rhombohedral perovskite BiAlO3, (01-12) face by r²SCAN+rVV10 -> surface energy per unit area 1.11 J/m²
Ag2Au2In [C2/c] by r2SCAN meta-GGA -> crystal density 13.24 g/cm^3, E_hull (compound itself excluded from the hull) 20 meV per atom, cohesive energy per atom 3.13 eV atom⁻¹, electronic density of states at the Fermi level N(E_F) 0.29 per eV per atom
CaCu3Sn4O12 [Im-3] by r²SCAN+U+rVV10 -> size of the bipolar splitting 0.00 eV
Ni5Zn3 [Cmmm] by r2SCAN meta-GGA -> crystal density 9.01 g/cm^3, E_hull (compound itself excluded from the hull) 28 meV per atom, cohesive energy per atom 3.62 eV atom⁻¹, electronic density of states at the Fermi level N(E_F) 0.66 per eV per atom
LiNiMnO4 [Imma] by HSE06 hybrid DFT -> calculated min. direct gap 2.55 eV, crystal density 4.64 g/cm^3
La4CoO8 [Cmmm] by r²SCAN+U -> enthalpy of formation -3.11 eV atom⁻¹
PbMoF6 [P-1] by r2SCAN meta-GGA -> shear modulus 21 GPa, elastic modulus (E) 56 GPa
Li3SrCuN2 [Imma] by r2SCAN meta-GGA -> bulk elastic modulus 69 GPa